- SnZrS4 (space group I-4, #82): LDA enthalpy of formation -0.8 eV/atom
- Al2LuYO6 (space group I-42m, #121): r²SCAN enthalpy of formation -3.6 eV/atom
- B2 ZrCu: PBE enthalpy of formation -0.1 eV/atom
- Ni3Co2Cu3 (space group P-4m2, #115): PBEsol enthalpy of formation 0.1 eV/atom